r2SCAN gives neutral Vac_Mo (site 1 of 3) in Al₁₀CuNiMo₄ (Pmmm) (relative to the pure elements, supercell of 32 atoms) a defect formation energy of 2.0 eV.

r2SCAN predicts that neutral Va_Se (site 2 of 4) in VWS₂Se₂ (P3m1) (relative to the pure elements, supercell of 36 atoms) (remark: doubtful: it includes the strain energy of another functional's geometry) has a defect formation energy of 2.7 eV.

PBEsol predicts that neutral Vac_Sc (11-fold site) in WSc₆Sb₂ (P31m) (relative to the pure elements, supercell of 27 atoms) has a defect formation energy of 2.7 eV.

MACE-MPA-0 (machine-learned potential) predicts that neutral Vac_Y (site 1 of 2) in AlInY₂N₄ (Pm) (relative to the pure elements, supercell of 32 atoms) has a defect formation energy of 7.6 eV.

LDA predicts that neutral Vac_Si (site 5 of 5) in GeSi₇ (Pmma) (in the silicon-rich limit, using a cell of 32 atoms) (remark: doubtful: it includes the strain energy of another functional's geometry) has a defect formation energy of 3.4 eV.

vdW-DF2 predicts that neutral Vac_In (site 3 of 6) in AlIn₆As₂Sb₅ (Cm) (relative to the pure elements, supercell of 42 atoms) (remark: doubtful: it includes the strain energy of another functional's geometry) has a defect formation energy of 0.3 eV.

MACE-MPA-0 (machine-learned potential) predicts that a neutral H interstitial in MnGeCl4 (C2/m) (36-atom cell, from the pure elements) (remark: doubtful: it includes the strain energy of another functional's geometry) has a defect formation energy of 1.0 eV.

r2SCAN gives neutral Vac_O (site 2 of 4) in ScYGe₂O₇ (C2) (relative to the pure elements, supercell of 33 atoms) a defect formation energy of 4.3 eV.

r2SCAN+D3(BJ) gives neutral Vac_Y in tetragonal YLiF₄ (relative to the pure elements, supercell of 24 atoms) (remark: doubtful: the cell, or its vacuum, may be too small for this result) a defect formation energy of 21.0 eV.

PBEsol predicts that neutral Vac_S (next to 2 Ca and 4 Pb) in Pb₄CaS₅ (I4/m) (relative to the pure elements, supercell of 40 atoms) has a defect formation energy of 2.8 eV.

HSE06 predicts that neutral Vac_Au (site 4 of 4) in Cu₃Au₈ (C2/m) (in the copper-rich limit, using a cell of 33 atoms) (remark: doubtful: it includes the strain energy of another functional's geometry) has a defect formation energy of 0.7 eV.

MACE-MPA-0 (machine-learned potential) gives neutral Vac_Sn in SnAu₄Sr (F4̄3m) (relative to the pure elements, supercell of 24 atoms) a defect formation energy of 0.3 eV.

rMS-RPBEl predicts that neutral Baᵢ in Mg₄SrBa (F4̄3m) (relative to the pure elements, supercell of 24 atoms) (remark: doubtful: it includes the strain energy of another functional's geometry) has a defect formation energy of 2.7 eV.

PET-OMAD-S (machine-learned potential) gives neutral Biᵢ in Bi₃Zn₂Ca₂ (P1̄) (relative to the pure elements, supercell of 28 atoms) a defect formation energy of 1.0 eV.

PET-OMat-S (machine-learned potential) gives neutral Vac_Nb (site 4 of 4) in AlWNb₂C₂ (P3m1) (relative to the pure elements, supercell of 48 atoms) a defect formation energy of 4.0 eV.

MACE-MPA-0 (machine-learned potential) predicts that neutral Vac_As in La₄GeAsS₂ (P2/m) (relative to the pure elements, supercell of 32 atoms) has a defect formation energy of 3.7 eV.

rev-vdW-DF2 gives neutral Se_S (next to 2 Hf and 1 Ti) in TiHfS₂Se₂ (Pm) (relative to the pure elements, supercell of 24 atoms) a defect formation energy of 0.6 eV.

LDA predicts that neutral Ptᵢ in PtZrSe₄ (C2/m) (relative to the pure elements, supercell of 36 atoms) (remark: doubtful: it includes the strain energy of another functional's geometry) has a defect formation energy of 0.5 eV.

MACE-MPA-0 (machine-learned potential) predicts that neutral Cuᵢ in Cd₅SSe₄ (I4̄) (relative to the pure elements, supercell of 30 atoms) has a defect formation energy of 1.3 eV.

SCAN+rVV10 predicts that neutral Ag_Pd in AgPd₂Se₄ (Fd3̄m) (relative to the pure elements, supercell of 56 atoms) (remark: doubtful: it includes the strain energy of another functional's geometry) has a defect formation energy of 1.1 eV.

CHGNet 0.3.0 (machine-learned potential) predicts that neutral Vac_Al (site 2 of 2) in dhcp Al (P6₃/mmc) (relative to the pure elements, supercell of 36 atoms) has a defect formation energy of 0.2 eV.

optB88-vdW predicts that neutral Zrᵢ in Zn₃Zr₂ (P4/mbm) (in the zirconium-rich limit, using a cell of 30 atoms) (remark: doubtful: it includes the strain energy of another functional's geometry) has a defect formation energy of 0.9 eV.

optB86b-vdW gives neutral Gaᵢ in Al₂Ga₃InP₆ (C222) (relative to the pure elements, supercell of 24 atoms) (remark: doubtful: it includes the strain energy of another functional's geometry) a defect formation energy of 3.6 eV.

MACE-MPA-0 (machine-learned potential) gives a neutral In vacancy (site 5 of 5) in In4As3Sb (P1) (32-atom cell, from the pure elements) a defect formation energy of 2.0 eV.

r2SCAN predicts that neutral Vac_Au in Cu₅Au (Cmmm) (in the gold-rich limit, using a cell of 36 atoms) has a defect formation energy of 1.5 eV.

r2SCAN+SOC gives neutral Vac_Ge (10-fold site) in Ni₆LaGe₄ (P6̄m2) (relative to the pure elements, supercell of 33 atoms) (remark: doubtful: it includes the strain energy of another functional's geometry) a defect formation energy of 2.0 eV.

r2SCAN+D3(BJ) predicts that neutral Be_Zn in ZnBeSe₂ (P4̄m2) (relative to the pure elements, supercell of 32 atoms) has a defect formation energy of -0.2 eV.

MACE-MPA-0 (machine-learned potential) gives neutral Vac_Ti in TiLiP₂O₇ (P2₁) (relative to the pure elements, supercell of 44 atoms) (remark: doubtful: a label or description may not fit the structure that was computed) a defect formation energy of 3.6 eV.

PBEsol gives neutral Vac_Ta (6-fold site) in Ta₃Ti₃C₄Si₂ (P3̄m1) (relative to the pure elements, supercell of 48 atoms) a defect formation energy of 6.3 eV.

mBEEF gives neutral Sc_Sb (site 2 of 5) in ScSb₅Se₃Te₆ (P1) (relative to the pure elements, supercell of 30 atoms) (remark: doubtful: it includes the strain energy of another functional's geometry) a defect formation energy of -3.5 eV.

r2SCAN-L gives neutral Vac_Sc in Pd₆ScLa (P4/mmm) (relative to the pure elements, supercell of 32 atoms) (remark: doubtful: it includes the strain energy of another functional's geometry) a defect formation energy of 4.6 eV.

PBEsol predicts that neutral Inᵢ in InHf₄C₂As (P6̄m2) (relative to the pure elements, supercell of 32 atoms) has a defect formation energy of 2.3 eV.